Relaxed structures from a DFT study of MoF5 adsorbed on Si-terminated Mo3Si(110) precovered with 7.4 Cl per nm²

They can include metastable forms and reference structures, such as a clean host or a free molecule. Learned potentials proposed many of the starting structures, and made any amorphous part.

A slab (Cl10F5Mo49Si24), relaxed in rev-vdW-DF2 with the first 32 atoms held:
88
Lattice="11.9807 0 0 -3.9936 11.2955 0 0 0 25" pbc="T T F"
Si 5.99 0 6
Si 9.984 1.412 6
Si 1.997 2.824 6
Si 5.99 4.236 6
Si -1.997 5.648 6
Si 1.997 7.06 6
Si 5.99 8.472 6
Si -1.997 9.884 6
Mo 0.499 0.706 6.865
Mo 3.494 0.706 6.865
Mo -0.499 3.53 6.865
Mo 8.486 3.53 6.865
Mo 4.493 6.354 6.865
Mo 7.488 6.354 6.865
Mo 0.499 9.178 6.865
Mo 3.494 9.178 6.865
Mo 7.987 0.706 7.729
Mo 5.99 2.118 7.729
Mo 3.994 3.53 7.729
Mo 1.997 4.942 7.729
Mo 0 6.354 7.729
Mo -1.997 7.766 7.729
Mo 7.987 9.178 7.729
Mo 5.99 10.589 7.729
Mo 1.498 2.118 8.594
Mo 10.483 2.118 8.594
Mo 6.489 4.942 8.594
Mo 9.485 4.942 8.594
Mo 2.496 7.766 8.594
Mo 5.491 7.766 8.594
Mo -1.498 10.589 8.594
Mo 1.498 10.589 8.594
Si 4.012 1.446 9.417
Si 7.96 2.85 9.431
Si 0.012 4.245 9.407
Si 7.988 7.083 9.418
Si 4.027 9.901 9.421
Si -3.971 11.266 9.402
Si 3.981 5.634 9.461
Si -0.004 8.492 9.464
Mo 9.46 0.664 10.309
Mo 6.54 0.789 10.279
Mo -1.478 6.403 10.31
Mo 2.538 3.603 10.354
Mo 1.425 6.321 10.394
Mo -2.519 9.075 10.439
Mo 6.579 9.26 10.366
Mo 5.395 3.505 10.466
Mo 2.011 0.733 11.087
Mo -0.026 2.109 11.083
Mo 9.991 3.523 11.09
Mo 8.014 4.97 11.1
Mo 5.988 6.365 11.103
Mo 4.001 7.782 11.058
Mo 2.032 9.258 11.13
Mo 0.062 10.652 11.173
Mo 7.618 2.185 12.022
Mo 0.41 4.771 12.032
Mo 4.472 10.552 12.028
Mo 7.654 10.865 12.094
Mo 4.322 1.913 12.168
Mo 3.387 5.086 12.194
Mo 8.321 7.498 12.176
Mo -0.408 7.821 12.151
Si 5.929 8.43 12.647
Si 6.156 0.081 12.739
Si -1.917 10.069 12.712
Si 1.884 2.667 12.786
Si 6.133 4.287 12.758
Si 9.978 5.524 12.771
Si 2.163 7.332 12.76
Si 9.947 1.434 12.852
Mo 0.649 9.287 13.926
Cl 1.669 5.471 14.1
F -0.597 7.697 14.22
Cl 7.307 3.269 14.314
Cl 4.888 5.282 14.289
F 2.397 8.09 14.318
F -1.3 10.224 14.285
Cl 5.074 9.319 14.395
Cl 7.97 10.688 14.402
F 2.039 10.888 14.378
Cl 4.39 1.943 14.498
Cl 8.226 7.515 14.509
Cl 1.299 2.483 14.781
Cl -1.71 5.045 14.78
Cl 9.954 1.692 14.933
F 0.614 9.334 15.805

A slab (Cl10F5Mo49Si24, net moment 1.3 μB), relaxed in rev-vdW-DF2 with the first 32 atoms held:
88
Lattice="11.9807 0 0 -3.9936 11.2955 0 0 0 25" pbc="T T F"
Si 5.99 0 6
Si 9.984 1.412 6
Si 1.997 2.824 6
Si 5.99 4.236 6
Si -1.997 5.648 6
Si 1.997 7.06 6
Si 5.99 8.472 6
Si -1.997 9.884 6
Mo 0.499 0.706 6.865
Mo 3.494 0.706 6.865
Mo -0.499 3.53 6.865
Mo 8.486 3.53 6.865
Mo 4.493 6.354 6.865
Mo 7.488 6.354 6.865
Mo 0.499 9.178 6.865
Mo 3.494 9.178 6.865
Mo 7.987 0.706 7.729
Mo 5.99 2.118 7.729
Mo 3.994 3.53 7.729
Mo 1.997 4.942 7.729
Mo 0 6.354 7.729
Mo -1.997 7.766 7.729
Mo 7.987 9.178 7.729
Mo 5.99 10.589 7.729
Mo 1.498 2.118 8.594
Mo 10.483 2.118 8.594
Mo 6.489 4.942 8.594
Mo 9.485 4.942 8.594
Mo 2.496 7.766 8.594
Mo 5.491 7.766 8.594
Mo -1.498 10.589 8.594
Mo 1.498 10.589 8.594
Si 4.004 1.418 9.436
Si 7.972 2.83 9.411
Si -0.017 4.244 9.422
Si 8.007 7.043 9.418
Si -0.014 8.454 9.423
Si 3.997 9.903 9.432
Si 3.996 5.643 9.455
Si -3.988 11.289 9.454
Mo 9.454 0.646 10.317
Mo 6.542 0.789 10.315
Mo 2.55 3.598 10.327
Mo 1.437 6.27 10.342
Mo -2.543 9.098 10.332
Mo 6.531 9.231 10.32
Mo 5.403 3.445 10.358
Mo -1.427 6.446 10.434
Mo 2.006 0.751 11.114
Mo 0.003 2.125 11.145
Mo 9.967 3.506 11.122
Mo 7.971 4.927 11.081
Mo 4.028 7.781 11.089
Mo 1.999 9.169 11.082
Mo -0.009 10.593 11.137
Mo 5.988 6.364 11.152
Mo 7.635 2.272 12.027
Mo 0.379 4.73 12.046
Mo 8.308 7.599 12.019
Mo 4.473 10.478 12.047
Mo 3.569 5.008 12.12
Mo 7.503 10.69 12.052
Mo 4.351 1.901 12.21
Mo -0.31 8.066 12.197
Si 2.045 7.12 12.639
Si 2.036 11.272 12.636
Si 5.932 4.218 12.714
Si 9.925 5.565 12.744
Si -2.028 9.936 12.656
Si 1.999 2.864 12.806
Si 9.965 1.361 12.857
Si 5.982 8.517 12.857
Cl 8.739 6.646 14.332
Cl 7.11 3.302 14.367
Cl -0.514 4.905 14.362
Cl 2.806 6.285 14.431
Cl -3.154 10.42 14.416
Cl 3.108 10.626 14.407
F 1.718 2.704 14.533
Cl -0.242 8.205 14.554
Cl 4.37 1.327 14.699
Cl 10.227 1.67 14.921
Cl 5.748 8.177 14.922
F 3.814 3.999 15.643
Mo 2.945 2.502 16.315
F 1.956 0.957 16.481
F 1.757 3.554 17.314
F 4.059 2.224 17.764

A slab (Cl10F5Mo49Si24), relaxed in rev-vdW-DF2 with the first 32 atoms held:
88
Lattice="11.9807 0 0 -3.9936 11.2955 0 0 0 25" pbc="T T F"
Si 5.99 0 6
Si 9.984 1.412 6
Si 1.997 2.824 6
Si 5.99 4.236 6
Si -1.997 5.648 6
Si 1.997 7.06 6
Si 5.99 8.472 6
Si -1.997 9.884 6
Mo 0.499 0.706 6.865
Mo 3.494 0.706 6.865
Mo -0.499 3.53 6.865
Mo 8.486 3.53 6.865
Mo 4.493 6.354 6.865
Mo 7.488 6.354 6.865
Mo 0.499 9.178 6.865
Mo 3.494 9.178 6.865
Mo 7.987 0.706 7.729
Mo 5.99 2.118 7.729
Mo 3.994 3.53 7.729
Mo 1.997 4.942 7.729
Mo 0 6.354 7.729
Mo -1.997 7.766 7.729
Mo 7.987 9.178 7.729
Mo 5.99 10.589 7.729
Mo 1.498 2.118 8.594
Mo 10.483 2.118 8.594
Mo 6.489 4.942 8.594
Mo 9.485 4.942 8.594
Mo 2.496 7.766 8.594
Mo 5.491 7.766 8.594
Mo -1.498 10.589 8.594
Mo 1.498 10.589 8.594
Si 4.019 1.44 9.417
Si 0.006 4.273 9.421
Si 4.027 5.631 9.43
Si 8.009 7.068 9.418
Si -0.036 8.483 9.402
Si 3.998 9.898 9.407
Si 0.021 0.003 9.465
Si 7.979 2.807 9.461
Mo 2.558 3.605 10.279
Mo 1.467 6.316 10.308
Mo 6.529 9.213 10.309
Mo 9.478 0.627 10.394
Mo 6.545 0.769 10.355
Mo -1.45 6.465 10.365
Mo -2.585 9.121 10.437
Mo 5.5 3.431 10.465
Mo 0.064 2.178 11.13
Mo 9.997 3.542 11.058
Mo 7.999 4.943 11.103
Mo 6.008 6.388 11.1
Mo 3.985 7.77 11.089
Mo 1.997 9.15 11.083
Mo 0.02 10.611 11.087
Mo 2.035 0.784 11.174
Mo 0.47 4.91 12.027
Mo 3.514 5.087 12.021
Mo 4.362 10.448 12.031
Mo -0.295 8.014 12.095
Mo 4.356 1.888 12.168
Mo 7.659 2.068 12.194
Mo 8.291 7.521 12.176
Mo 7.51 10.692 12.151
Si 9.965 5.577 12.647
Si 2.017 3.007 12.739
Si -1.851 10.02 12.711
Si 10.184 1.659 12.759
Si 5.991 4.387 12.758
Si 5.876 8.424 12.771
Si 1.886 11.135 12.785
Si 2.031 7.033 12.851
Mo 0.553 0.88 13.926
Cl 8.593 0.573 14.097
F 7.449 10.476 14.221
F 10.822 2.128 14.317
Cl 7.343 3.544 14.29
Cl 4.638 5.152 14.314
F -1.91 10.647 14.287
F 1.6 2.725 14.377
Cl -0.892 5.064 14.394
Cl -0.561 8.25 14.403
Cl 4.362 1.959 14.498
Cl 8.341 7.446 14.508
Cl 5.326 8.537 14.78
Cl 1.909 10.522 14.78
Cl 2.274 7.124 14.932
F 0.609 0.862 15.805

A slab (Cl10F5Mo49Si24, net moment 0.7 μB), relaxed in rev-vdW-DF2 with the first 32 atoms held:
88
Lattice="11.9807 0 0 -3.9936 11.2955 0 0 0 25" pbc="T T F"
Si 5.99 0 6
Si 9.984 1.412 6
Si 1.997 2.824 6
Si 5.99 4.236 6
Si -1.997 5.648 6
Si 1.997 7.06 6
Si 5.99 8.472 6
Si -1.997 9.884 6
Mo 0.499 0.706 6.865
Mo 3.494 0.706 6.865
Mo -0.499 3.53 6.865
Mo 8.486 3.53 6.865
Mo 4.493 6.354 6.865
Mo 7.488 6.354 6.865
Mo 0.499 9.178 6.865
Mo 3.494 9.178 6.865
Mo 7.987 0.706 7.729
Mo 5.99 2.118 7.729
Mo 3.994 3.53 7.729
Mo 1.997 4.942 7.729
Mo 0 6.354 7.729
Mo -1.997 7.766 7.729
Mo 7.987 9.178 7.729
Mo 5.99 10.589 7.729
Mo 1.498 2.118 8.594
Mo 10.483 2.118 8.594
Mo 6.489 4.942 8.594
Mo 9.485 4.942 8.594
Mo 2.496 7.766 8.594
Mo 5.491 7.766 8.594
Mo -1.498 10.589 8.594
Mo 1.498 10.589 8.594
Si 3.99 1.418 9.432
Si 7.969 2.839 9.428
Si 0.019 4.222 9.429
Si 3.998 5.644 9.427
Si 7.984 7.07 9.42
Si -3.99 11.285 9.419
Si -0.011 8.46 9.452
Si 4.005 9.894 9.452
Mo 9.439 0.642 10.334
Mo 6.54 0.789 10.32
Mo 1.454 6.268 10.327
Mo -1.452 6.417 10.334
Mo -2.531 9.097 10.325
Mo 6.523 9.258 10.325
Mo 5.392 3.441 10.377
Mo 2.593 3.626 10.371
Mo 2.004 0.71 11.111
Mo -0.033 2.094 11.088
Mo 9.984 3.528 11.13
Mo 8.021 4.963 11.088
Mo 5.984 6.347 11.11
Mo 1.994 9.177 11.074
Mo 3.991 7.763 11.161
Mo 0 10.59 11.159
Mo 7.635 2.253 12.018
Mo 0.346 4.804 12.02
Mo 8.404 7.588 12.035
Mo 7.575 10.769 12.036
Mo -0.467 7.878 12.122
Mo 4.458 10.473 12.121
Mo 4.318 1.89 12.229
Mo 3.692 5.199 12.242
Si 1.936 2.807 12.648
Si 6.064 4.263 12.657
Si 1.973 7.09 12.671
Si 6.001 8.54 12.716
Si -2.006 9.816 12.717
Si 2.025 11.272 12.66
Si 9.968 1.384 12.856
Si -1.983 5.676 12.859
Cl 0.944 3.719 14.344
Cl 6.984 3.284 14.357
Cl 7.163 7.696 14.379
Cl -3.167 10.66 14.382
Cl 0.88 7.633 14.465
Cl 3.12 10.715 14.453
Cl 3.799 5.278 14.593
Cl 4.05 1.567 14.688
Cl 10.15 1.665 14.93
Cl 9.785 5.365 14.927
F 5.16 3.485 16.9
F 5.846 0.961 17.047
F 2.625 2.803 17.046
Mo 4.235 1.884 17.158
F 3.313 0.261 17.255
F 4.324 2.031 18.993

A slab (Cl10Mo48Si24), relaxed in rev-vdW-DF2 with the first 32 atoms held:
82
Lattice="11.9807 0 0 -3.9936 11.2955 0 0 0 25" pbc="T T F"
Si 5.99 0 6
Si 9.984 1.412 6
Si 1.997 2.824 6
Si 5.99 4.236 6
Si -1.997 5.648 6
Si 1.997 7.06 6
Si 5.99 8.472 6
Si -1.997 9.884 6
Mo 0.499 0.706 6.865
Mo 3.494 0.706 6.865
Mo -0.499 3.53 6.865
Mo 8.486 3.53 6.865
Mo 4.493 6.354 6.865
Mo 7.488 6.354 6.865
Mo 0.499 9.178 6.865
Mo 3.494 9.178 6.865
Mo 7.987 0.706 7.729
Mo 5.99 2.118 7.729
Mo 3.994 3.53 7.729
Mo 1.997 4.942 7.729
Mo 0 6.354 7.729
Mo -1.997 7.766 7.729
Mo 7.987 9.178 7.729
Mo 5.99 10.589 7.729
Mo 1.498 2.118 8.594
Mo 10.483 2.118 8.594
Mo 6.489 4.942 8.594
Mo 9.485 4.942 8.594
Mo 2.496 7.766 8.594
Mo 5.491 7.766 8.594
Mo -1.498 10.589 8.594
Mo 1.498 10.589 8.594
Si 4.022 1.437 9.416
Si 7.975 2.852 9.444
Si -0.001 4.231 9.418
Si 7.98 7.067 9.423
Si -0.001 8.475 9.43
Si -3.987 11.29 9.414
Si 3.994 5.637 9.46
Si 4.013 9.902 9.452
Mo 9.452 0.664 10.337
Mo 6.566 0.779 10.309
Mo 1.454 6.252 10.328
Mo -1.471 6.427 10.324
Mo -2.58 9.085 10.338
Mo 6.54 9.257 10.335
Mo 5.421 3.502 10.434
Mo 2.56 3.598 10.351
Mo 2.002 0.725 11.078
Mo 0.011 2.141 11.122
Mo 10.015 3.549 11.132
Mo 8.038 4.984 11.135
Mo 5.995 6.367 11.124
Mo 3.985 7.762 11.105
Mo 1.994 9.232 11.132
Mo -0.003 10.606 11.099
Mo 7.683 2.221 12.036
Mo -0.482 7.877 12.012
Mo 7.596 10.793 12.011
Mo 4.324 1.903 12.057
Mo 0.452 4.804 12.084
Mo 4.415 10.534 12.115
Mo 3.458 5.046 12.192
Mo 8.334 7.536 12.206
Si 1.951 7.202 12.593
Si 6.081 0.064 12.713
Si 5.956 8.46 12.658
Si -1.986 9.867 12.664
Si 1.994 2.716 12.818
Si 6.17 4.238 12.754
Si -1.934 5.649 12.827
Si 10.007 1.392 12.867
Cl 1.768 5.661 14.198
Cl 4.904 5.087 14.346
Cl -3.228 10.602 14.325
Cl 4.848 0.904 14.393
Cl 7.337 3.115 14.367
Cl 5.073 9.328 14.443
Cl 8.038 7.451 14.561
Cl -1.674 5.108 14.848
Cl 10.25 1.591 14.946
Cl 1.73 2.532 14.907
